Relaxed structures from a DFT study of Mn on Zn's site in MgZnO2 (Pmc21)

They can include metastable forms and reference structures, such as a clean host or a free molecule. Learned potentials proposed many of the starting structures, and made any amorphous part.

A periodic cell (Mg16MnO32Zn15, charge +3, net moment 2 μB), relaxed in DD-RSH-CAM with forces of up to 0.16 eV/Å left:
64
Lattice="-6.5291 5.614 5.1527 -6.5291 5.614 -5.1527 -6.5291 -5.614 5.1527" pbc="T T T"
Mg -6.498 4.556 -2.617
Mg -9.767 4.672 -2.586
O -4.898 3.726 -1.98
O -8.141 3.772 -2.005
O -9.778 6.521 -1.959
Zn -11.428 3.94 -0.068
Mg -9.705 0.891 -0.015
Mg -6.505 0.948 -0.02
Mg -3.293 0.948 -0.02
Zn -4.899 3.731 0.018
Zn -8.144 3.757 -0.028
Mg -13.069 6.577 0.011
Mg -9.787 6.577 0.012
Zn -11.428 9.339 -0.028
O -8.152 1.861 0.577
O -4.899 1.853 0.598
O -13.066 4.684 0.607
O -9.789 4.684 0.606
O -6.53 4.711 0.599
O -11.428 7.466 0.576
O -13.058 10.304 0.609
O -11.428 1.814 0.879
Mg -9.827 -1.056 2.536
Zn -14.882 1.978 2.498
Zn -7.974 1.977 2.498
Mg -13.149 4.688 2.541
Mg -9.706 4.69 2.541
Mg -6.559 -0.943 2.567
Mn -11.428 1.845 2.573
Zn -4.899 1.857 2.579
Mg -6.502 4.678 2.579
Zn -14.683 7.49 2.582
Zn -11.428 7.453 2.559
O -11.427 3.466 3.05
O -8.186 -1.842 3.148
O -12.811 1.047 3.105
O -10.044 1.049 3.105
O -4.898 3.742 3.15
O -4.899 -1.844 3.152
O -6.548 0.908 3.193
O -14.711 3.765 3.163
O -8.144 3.765 3.163
O -16.333 6.549 3.2
O -13.057 6.505 3.17
O -9.798 6.506 3.171
Mg -6.621 -4.723 5.137
Zn -8.182 -1.857 5.125
Zn -14.695 3.734 5.158
Zn -8.159 3.734 5.158
Mg -13.049 0.957 5.271
Mg -9.805 0.956 5.272
Zn -11.428 3.75 5.358
O -8.174 -3.753 5.729
O -14.678 1.855 5.735
O -8.177 1.855 5.735
O -13.057 4.691 5.737
O -9.798 4.69 5.736
O -9.796 -0.904 5.751
O -11.427 1.866 5.756
O -16.327 4.689 5.762
Mg -9.824 -0.935 7.731
Zn -14.701 1.876 7.735
Zn -11.427 1.875 7.765
O -13.051 0.935 8.352

A periodic cell (Mg16MnO32Zn15, charge +2, net moment 3 μB), relaxed in DD-RSH-CAM with forces of up to 0.20 eV/Å left:
64
Lattice="-6.5291 5.614 5.1527 -6.5291 5.614 -5.1527 -6.5291 -5.614 5.1527" pbc="T T T"
Mg -6.499 4.592 -2.606
Mg -9.783 4.665 -2.58
O -4.898 3.725 -1.981
O -8.147 3.771 -2.001
O -9.77 6.527 -1.966
Mg -9.753 0.91 0.003
Mg -6.524 0.954 -0.007
Mg -3.273 0.953 -0.006
Zn -4.899 3.728 0.012
Zn -8.153 3.75 -0.015
Zn -11.428 3.858 -0.015
Mg -9.785 6.571 0.006
Zn -11.428 9.336 -0.021
O -4.898 1.849 0.594
O -8.172 1.857 0.588
O -13.066 4.691 0.603
O -9.789 4.691 0.602
O -6.53 4.7 0.603
O -11.428 7.459 0.576
O -13.058 10.299 0.601
O -11.427 1.846 0.865
Mg -9.826 -1.023 2.545
Zn -14.786 1.931 2.533
Zn -8.069 1.931 2.533
Mg -6.544 -0.949 2.574
Mn -11.426 1.883 2.626
Zn -4.899 1.859 2.577
Mg -13.101 4.697 2.556
Mg -9.755 4.697 2.556
Mg -6.519 4.671 2.581
Zn -14.695 7.49 2.576
Zn -11.428 7.462 2.567
O -12.846 0.957 3.108
O -10.007 0.953 3.108
O -11.429 3.675 3.077
O -4.898 -1.861 3.178
O -8.18 -1.844 3.151
O -6.556 0.913 3.186
O -4.899 3.744 3.151
O -14.69 3.757 3.161
O -8.168 3.757 3.161
O -16.342 6.549 3.202
O -13.067 6.53 3.179
O -9.788 6.53 3.18
Zn -8.172 -1.864 5.137
Mg -6.573 -4.704 5.155
Mg -13.048 0.938 5.208
Mg -9.807 0.937 5.208
Mg -6.54 0.957 5.158
Zn -14.687 3.738 5.157
Zn -8.168 3.739 5.157
Zn -11.428 3.776 5.221
O -8.153 -3.757 5.741
O -14.668 1.849 5.723
O -8.186 1.849 5.723
O -11.427 1.875 5.699
O -13.055 4.696 5.748
O -9.801 4.695 5.747
O -9.796 -0.915 5.755
O -16.327 4.684 5.752
Mg -9.809 -0.942 7.733
Zn -14.69 1.875 7.728
Zn -11.427 1.877 7.72
O -13.042 0.935 8.354

A periodic cell (Mg16MnO32Zn15, charge +1, net moment 4 μB), relaxed in DD-RSH-CAM with forces of up to 0.21 eV/Å left:
64
Lattice="-6.5291 5.614 5.1527 -6.5291 5.614 -5.1527 -6.5291 -5.614 5.1527" pbc="T T T"
Mg -6.535 4.628 -2.588
O -8.166 3.76 -1.993
O -4.898 3.763 -1.989
O -9.791 6.526 -1.967
Mg -9.768 0.924 0.005
Mg -6.525 0.955 -0.001
Mg -3.272 0.955 -0.002
Zn -8.158 3.745 -0.004
Zn -4.898 3.746 0.007
Zn -11.428 3.805 -0.009
Mg -13.06 6.568 0.006
Mg -9.795 6.568 0.005
Zn -11.427 9.348 -0.005
O -8.166 1.858 0.584
O -4.899 1.862 0.588
O -13.059 4.689 0.608
O -9.797 4.689 0.608
O -6.535 4.704 0.602
O -11.427 7.467 0.587
O -13.062 10.303 0.606
O -11.431 1.832 0.773
Mg -9.79 -0.983 2.566
Mg -6.53 -0.951 2.572
Mg -3.267 -0.951 2.572
Zn -14.736 1.891 2.561
Mn -11.43 1.854 2.573
Zn -8.12 1.89 2.563
Zn -4.899 1.868 2.579
Mg -13.078 4.686 2.575
Mg -9.776 4.686 2.574
Mg -6.524 4.668 2.578
Zn -14.698 7.485 2.581
Zn -11.427 7.484 2.577
O -13.021 0.947 3.125
O -9.831 0.947 3.132
O -11.426 3.728 3.127
O -8.159 -1.854 3.16
O -4.899 -1.877 3.174
O -6.534 0.912 3.186
O -14.693 3.76 3.159
O -8.161 3.76 3.159
O -4.898 3.754 3.16
O -16.344 6.541 3.198
O -13.064 6.539 3.183
O -9.79 6.539 3.182
Zn -8.168 -1.868 5.149
Mg -6.561 -4.691 5.156
Mg -13.072 0.942 5.162
Mg -9.782 0.942 5.162
Zn -14.69 3.74 5.153
Zn -8.166 3.74 5.152
Zn -11.427 3.765 5.16
O -8.161 -3.756 5.736
O -14.684 1.852 5.735
O -11.428 1.857 5.679
O -8.17 1.853 5.737
O -9.791 -0.911 5.756
O -16.323 4.69 5.76
O -13.054 4.695 5.751
O -9.8 4.695 5.751
Mg -9.802 -0.946 7.731
Zn -14.686 1.871 7.733
Zn -11.428 1.867 7.693
O -13.041 0.927 8.349

A periodic cell (Mg16MnO32Zn15, net moment 5 μB), relaxed in DD-RSH-CAM:
64
Lattice="-6.5291 5.614 5.1527 -6.5291 5.614 -5.1527 -6.5291 -5.614 5.1527" pbc="T T T"
Mg -9.794 4.669 -2.574
Mg -6.546 4.653 -2.575
O -8.173 3.749 -1.99
O -4.899 3.763 -1.998
O -9.808 6.533 -1.969
Mg -9.793 0.944 -0.024
Mg -6.532 0.955 0.002
Mg -3.265 0.955 0.001
Zn -8.169 3.743 0.001
Zn -4.898 3.746 -0.005
Zn -11.428 3.753 -0.017
Mg -9.798 6.566 -0.002
Zn -11.427 9.36 0.004
O -11.427 1.856 0.526
O -8.169 1.854 0.583
O -4.898 1.859 0.581
O -13.058 4.7 0.606
O -9.798 4.7 0.608
O -6.533 4.684 0.612
O -11.427 7.474 0.588
O -13.062 10.311 0.605
Mg -9.78 -0.961 2.578
Mg -6.531 -0.945 2.578
Zn -14.708 1.864 2.577
Mn -11.428 1.871 2.593
Zn -8.147 1.864 2.577
Zn -4.899 1.872 2.573
Mg -13.063 4.689 2.578
Mg -9.792 4.689 2.578
Mg -6.531 4.652 2.576
Zn -14.695 7.485 2.575
Zn -11.428 7.486 2.58
O -4.899 -1.856 3.144
O -8.152 -1.865 3.162
O -13.118 0.885 3.207
O -9.738 0.886 3.207
O -6.518 0.918 3.185
O -14.686 3.756 3.158
O -11.428 3.829 3.184
O -8.169 3.756 3.158
O -4.899 3.755 3.164
O -16.323 6.522 3.161
O -13.065 6.548 3.186
O -9.79 6.548 3.186
Mg -6.533 -4.67 5.129
Zn -8.158 -1.871 5.153
Mg -13.074 0.936 5.167
Mg -9.781 0.936 5.167
Mg -6.527 0.953 5.151
Zn -14.69 3.744 5.151
Zn -8.166 3.744 5.151
Zn -11.427 3.764 5.168
O -8.157 -3.759 5.735
O -14.698 1.859 5.739
O -11.428 1.857 5.716
O -8.157 1.859 5.739
O -9.793 -0.93 5.766
O -16.322 4.697 5.758
O -13.068 4.704 5.764
O -9.788 4.704 5.765
Mg -9.795 -0.961 7.73
Zn -14.688 1.871 7.727
Zn -11.428 1.868 7.723
O -13.061 0.908 8.314

A periodic cell (Mg16MnO32Zn15, charge -1), relaxed in DD-RSH-CAM:
64
Lattice="-6.5291 5.614 5.1527 -6.5291 5.614 -5.1527 -6.5291 -5.614 5.1527" pbc="T T T"
Mg -6.519 4.635 -2.59
O -4.896 3.747 -1.994
O -8.152 3.758 -2.003
O -9.774 6.512 -1.969
Mg -9.782 0.93 0
Mg -6.526 0.939 -0.003
Mg -3.267 0.939 -0.002
Zn -8.16 3.739 -0.006
Zn -4.896 3.735 0.005
Zn -11.425 3.76 -0.004
Mg -13.056 6.55 0.001
Mg -9.795 6.551 0.002
Zn -11.425 9.346 -0.01
O -8.165 1.846 0.581
O -4.897 1.847 0.584
O -13.055 4.684 0.612
O -9.795 4.684 0.611
O -6.531 4.699 0.597
O -11.426 7.461 0.574
O -13.054 10.309 0.608
O -11.425 1.837 0.731
Mg -9.803 -0.979 2.563
Mg -6.529 -0.964 2.571
Mg -3.264 -0.963 2.57
Zn -4.896 1.848 2.578
Zn -14.71 1.872 2.562
Mn -11.426 1.856 2.589
Zn -8.142 1.872 2.562
Mg -13.077 4.657 2.568
Mg -9.774 4.658 2.568
Mg -6.524 4.66 2.571
Zn -14.686 7.468 2.575
Zn -11.426 7.468 2.57
O -12.939 0.957 3.149
O -9.912 0.958 3.149
O -11.425 3.625 3.108
O -4.897 3.742 3.149
O -8.17 -1.856 3.15
O -4.896 -1.88 3.164
O -6.549 0.898 3.184
O -14.692 3.743 3.156
O -8.159 3.743 3.156
O -16.332 6.525 3.192
O -13.052 6.504 3.183
O -9.8 6.504 3.184
Zn -8.161 -1.875 5.147
Mg -6.54 -4.684 5.153
Mg -13.058 0.94 5.169
Mg -9.792 0.939 5.17
Zn -14.693 3.738 5.154
Zn -11.425 3.744 5.176
Zn -8.157 3.738 5.153
O -8.157 -3.768 5.734
O -9.791 -0.915 5.75
O -14.686 1.843 5.722
O -11.425 1.849 5.699
O -8.165 1.844 5.722
O -9.799 4.687 5.749
O -16.325 4.695 5.761
O -13.051 4.687 5.75
Mg -9.798 -0.954 7.724
Zn -14.694 1.854 7.727
Zn -11.426 1.853 7.706
O -13.049 0.911 8.346

A periodic cell (Mg16MnO32Zn15, charge -1, net moment 6 μB), relaxed in DD-RSH-CAM:
64
Lattice="-6.5291 5.614 5.1527 -6.5291 5.614 -5.1527 -6.5291 -5.614 5.1527" pbc="T T T"
Mg -6.54 4.642 -2.578
O -8.171 3.74 -1.992
O -4.896 3.751 -1.995
O -9.804 6.519 -1.969
Mg -9.79 0.928 -0.029
Mg -6.53 0.943 -0.002
Mg -3.263 0.943 -0.003
Zn -11.425 3.743 -0.024
Zn -8.169 3.731 0.001
Zn -4.896 3.738 -0.001
Mg -9.799 6.556 -0.004
Zn -11.425 9.351 0.008
O -11.425 1.843 0.519
O -8.169 1.841 0.58
O -4.896 1.848 0.58
O -13.053 4.692 0.606
O -9.797 4.693 0.606
O -6.535 4.671 0.612
O -11.425 7.463 0.588
O -13.062 10.301 0.604
Mg -9.782 -0.972 2.575
Mg -6.53 -0.956 2.575
Mg -3.263 -0.956 2.575
Zn -14.702 1.85 2.576
Zn -8.149 1.85 2.576
Mn -11.426 1.856 2.589
Zn -4.896 1.856 2.574
Mg -6.527 4.643 2.573
Mg -13.062 4.679 2.576
Mg -9.79 4.679 2.576
Zn -14.694 7.474 2.571
Zn -11.426 7.474 2.58
O -4.896 -1.868 3.136
O -8.151 -1.874 3.161
O -13.116 0.869 3.213
O -9.735 0.869 3.213
O -6.518 0.905 3.184
O -14.685 3.745 3.154
O -8.166 3.745 3.154
O -4.896 3.742 3.166
O -11.426 3.819 3.18
O -16.321 6.509 3.159
O -13.065 6.536 3.185
O -9.786 6.536 3.185
Mg -6.532 -4.685 5.123
Mg -6.523 0.942 5.149
Zn -14.684 3.734 5.149
Zn -8.166 3.734 5.149
Zn -8.152 -1.883 5.153
Mg -13.073 0.92 5.169
Mg -9.778 0.92 5.169
Zn -11.425 3.76 5.163
O -8.153 -3.774 5.732
O -14.697 1.847 5.735
O -11.425 1.849 5.701
O -8.154 1.847 5.734
O -9.787 -0.943 5.764
O -16.317 4.687 5.756
O -13.066 4.698 5.765
O -9.785 4.698 5.765
Mg -9.795 -0.971 7.725
Zn -14.686 1.86 7.724
Zn -11.426 1.853 7.715
O -13.06 0.895 8.311

A periodic cell (Mg16MnO32Zn15, charge -1, net moment 4 μB), relaxed in DD-RSH-CAM with forces of up to 0.18 eV/Å left:
64
Lattice="-6.5291 5.614 5.1527 -6.5291 5.614 -5.1527 -6.5291 -5.614 5.1527" pbc="T T T"
Mg -6.548 4.646 -2.576
O -8.178 3.748 -1.989
O -4.898 3.764 -1.997
O -9.806 6.528 -1.965
Mg -9.788 0.94 -0.023
Mg -6.532 0.953 0.002
Mg -3.266 0.952 0.002
Zn -8.168 3.745 0.003
Zn -4.898 3.747 -0.002
Zn -11.428 3.757 -0.017
Mg -13.056 6.565 0
Mg -9.799 6.564 0.001
Zn -11.428 9.363 0.003
O -11.427 1.856 0.514
O -8.168 1.855 0.582
O -4.899 1.859 0.581
O -13.058 4.701 0.609
O -9.798 4.7 0.609
O -6.533 4.687 0.613
O -11.427 7.475 0.585
O -13.062 10.312 0.608
Mg -9.778 -0.967 2.577
Mg -6.529 -0.946 2.578
Mg -3.269 -0.946 2.577
Zn -14.71 1.864 2.577
Mn -11.428 1.871 2.591
Zn -8.145 1.863 2.577
Zn -4.898 1.868 2.574
Mg -13.069 4.693 2.577
Mg -9.785 4.695 2.577
Mg -6.531 4.659 2.577
Zn -14.695 7.482 2.575
Zn -11.428 7.486 2.578
O -4.899 -1.863 3.143
O -8.149 -1.867 3.162
O -13.122 0.876 3.209
O -9.734 0.877 3.21
O -6.519 0.914 3.188
O -14.689 3.756 3.157
O -11.427 3.839 3.179
O -8.167 3.755 3.156
O -4.899 3.755 3.161
O -16.327 6.525 3.166
O -13.064 6.549 3.189
O -9.791 6.55 3.189
Mg -6.537 -4.673 5.133
Zn -8.158 -1.87 5.155
Mg -13.077 0.936 5.169
Mg -9.778 0.935 5.17
Zn -14.69 3.748 5.152
Zn -8.165 3.748 5.151
Zn -11.428 3.767 5.165
O -8.159 -3.759 5.735
O -14.7 1.861 5.737
O -11.427 1.857 5.705
O -8.155 1.861 5.737
O -9.792 -0.928 5.767
O -16.323 4.698 5.761
O -13.065 4.705 5.766
O -9.79 4.705 5.765
Mg -9.796 -0.956 7.73
Zn -14.688 1.867 7.727
Zn -11.428 1.863 7.71
O -13.057 0.911 8.321
